monoclinic HfO2 (P21/c), S on O's site next to Y on Hf's site, charge 0, spin 1/2, on the O site with 3 Hf at a mean 2.08 Å, about C1 symmetry, nucleus: Hf with 6 O at 2.07 to 2.19 Å and 1 S at 2.46 Å, 2.46 Å from the atom with the most spin
functional: HSE06 hybrid DFT
remark: this charge is never the stable one
Voronoi spin population of the atom: -0.001 electrons
p-orbital spin population in the atom's PAW sphere: -0.001 electrons
atomic d spin population ρd (PAW sphere): -0.002 electrons